Simulation summary

crystal  system  functional  remark  surface-normal component of the infrared intensity per cell [km/mol]
(101)-oriented alpha-cristobalite SiO2 with 4.9 Q3 Si-OH surface sites per nm²  band of the symmetric Sn-N stretch of N bonded to two C and Sn (mixed with the skeletal bend at N bonded to two C and Sn; one mode per cell) at the reacting site after the step O-SiMe3* + Sn(NMe2)4 → O-Sn(NMe2)3* + SiMe3(NMe2) (earlier: SiMe3(NMe2) binds at O-H and loses NMe2 as HNMe2), 1.6 nm² cell  DFT-PBEsol  not checked against measurements; the product may have lower forms  1.6